{"formula": "Pd₃In", "sg": "Pm3̄m", "xc": "r2SCAN+D3(BJ)-ATM", "mean density of states in a window of roughly ±0.2 eV centred on EF [states/eV per atom]": 0.731, "intraband plasma frequency ωp (isotropic average) [eV]": 5.447, "ρ0λ averaged over transport directions [10⁻¹⁶ Ω m²]": 9.907}
{"formula": "Cu₃Sn₄", "sg": "C2/m", "xc": "r²SCAN", "mean density of states in a window of roughly ±0.2 eV centred on EF [states/eV per atom]": 0.363, "Hill-averaged shear modulus GH [GPa]": 27.52, "Young's modulus (Voigt–Reuss–Hill average) [GPa]": 74.16, "polycrystalline Poisson's ratio ν (Hill average)": 0.347, "aggregate compressional wave velocity VP [km/s]": 3.862, "transverse elastic wave velocity in the polycrystal [km/s]": 1.869}
{"formula": "Sc3CoAu2", "sg": "P4/mmm", "xc": "HSE", "mean density of states in a window of roughly ±0.2 eV centred on EF [states/eV per atom]": 0.520, "spin polarisation of the electronic states near the Fermi level [%]": 1.24, "maximum local spin moment [Bohr magnetons]": 1.772}
{"formula": "Ti2NbMg", "sg": "P4/mmm", "xc": "LDA", "mean density of states in a window of roughly ±0.2 eV centred on EF [states/eV per atom]": 1.328, "Fermi-surface average of vF [10⁵ m/s]": 2.528}
{"formula": "Hf₄ZnAlC₂", "sg": "P6̄m2", "xc": "LDA", "mean density of states in a window of roughly ±0.2 eV centred on EF [states/eV per atom]": 0.567}
{"formula": "Ta3NbCo2", "sg": "Fmm2", "xc": "GGA-PBEsol", "mean density of states in a window of roughly ±0.2 eV centred on EF [states/eV per atom]": 0.840, "Hill-averaged shear modulus GH [GPa]": 81.12, "Young's modulus (Voigt–Reuss–Hill average) [GPa]": 218.2, "polycrystalline Poisson's ratio ν (Hill average)": 0.345, "aggregate compressional wave velocity VP [km/s]": 4.972, "transverse elastic wave velocity in the polycrystal [km/s]": 2.421}
{"formula": "Mg₄RhAg", "sg": "P4/mmm", "case": "at a pressure of 3 GPa", "xc": "LAK", "mean density of states in a window of roughly ±0.2 eV centred on EF [states/eV per atom]": 0.266}
{"formula": "W₆IrNi", "sg": "Pm3̄", "xc": "HSE", "mean density of states in a window of roughly ±0.2 eV centred on EF [states/eV per atom]": 0.909}